Calculated properties

At the BEEF-vdW on rescaled rev-vdW-DF2 geometries level, subsurface Si_i in Al₃Ti(110) (Al termination) (1.4 Si nm⁻², minimum-energy subsurface site no deeper than 2.15 Å) (remark: the same calculation in rev-vdW-DF2 missed its lab check on pure metals; metastable, as a structure with a displaced host atom lies over 1 eV lower) shows an absorption energy (Si taken from solid Si, negative if exothermic) of 1.45 eV.
According to rev-vdW-DF2, interstitial N in the subsurface of Al/Ru-terminated RuAl(110) (1.3 N nm⁻², minimum-energy subsurface site no deeper than 2.15 Å) (remark: this method missed its lab check on pure metals) has a reaction energy ΔE for NH₃(g) → absorbed N + 3/2 H₂(g) (ΔE < 0 exothermic) of 1.08 eV and a ΔE relative to on-surface N of 1.18 eV.
According to BEEF-vdW on rescaled rev-vdW-DF2 geometries, subsurface interstitial F under the Sc-terminated ScSi(010) surface (axes c < a < b, 1.7 F atoms/nm², most stable site up to 2.15 Å deep) (remark: the same calculation in rev-vdW-DF2 missed its lab check on pure metals; run without spin, though it may be magnetic; metastable, as a structure with a displaced host atom lies lower) has a ΔE_abs(F) vs. HF(g) − ½ H₂(g) (< 0 exothermic) of 1.26 eV and a ΔE relative to on-surface F of 3.56 eV.
According to BEEF-vdW on rescaled rev-vdW-DF2 geometries, an interstitial C atom beneath the Mo(111) surface (1.9 × 10¹⁴ C atoms/cm², most stable position in the 2.15–4.3 Å depth range) (remark: the same calculation in rev-vdW-DF2 missed its lab check on pure metals) has a C incorporation energy referenced to gaseous CH₄ minus 2 H₂ (negative means exothermic) of 2.22 eV and a ΔE relative to on-surface C of 0.95 eV.